DFT results

amorphous InGaZnO4 generated with a cooling rate of 270 K/ps, nearest metal to an H on metal at interstitial H (charge -1) by HSE06 on r²SCAN geometries (remark: such values missed their lab check; a learned potential made the glass; some sites include a lasting rearrangement of the glass; most sites probably have a lower form) => mean absolute ⁷¹Ga quadrupolar coupling constant C_Q over 12 sites where that atom is Ga 19.0 MHz, lower end of the range of unsigned ⁷¹Ga quadrupole couplings C_Q at 12 such gallium sites 6.3 MHz, upper end of the range of unsigned ⁷¹Ga quadrupole couplings C_Q at 12 such gallium sites 36.6 MHz, 1σ site-to-site scatter of the unsigned ⁷¹Ga quadrupole coupling C_Q (e²qQ/h) for 12 sites where the atom in question is Ga 10.6 MHz, size of the quadrupole coupling C_Q of ⁷¹Ga (mean over the 5 sites where it's bonded to 3 O and 1 H) 26.5 MHz, size of the quadrupole coupling C_Q of ⁷¹Ga (mean over the 7 sites where it's bonded to 4 O and 1 H) 13.7 MHz
amorphous In-Ga-O with In:Ga = 1:1, nearest metal to an H on metal at an O vacancy holding one H (charge +1) by r2SCAN meta-GGA (remark: such values missed their lab check; a learned potential made the glass; some sites include a lasting rearrangement of the glass) => mean absolute ⁷¹Ga quadrupolar coupling constant C_Q over 8 sites where that atom is Ga 16.0 MHz, lower end of the range of unsigned ⁷¹Ga quadrupole couplings C_Q at 8 such gallium sites 7.0 MHz, upper end of the range of unsigned ⁷¹Ga quadrupole couplings C_Q at 8 such gallium sites 26.1 MHz, 1σ site-to-site scatter of the unsigned ⁷¹Ga quadrupole coupling C_Q (e²qQ/h) for 8 sites where the atom in question is Ga 6.0 MHz, size of the quadrupole coupling C_Q of ⁷¹Ga (mean over the 4 sites where it's bonded to 3 O and 1 H) 16.7 MHz, size of the quadrupole coupling C_Q of ⁷¹Ga (mean over the 4 sites where it's bonded to 4 O and 1 H) 15.3 MHz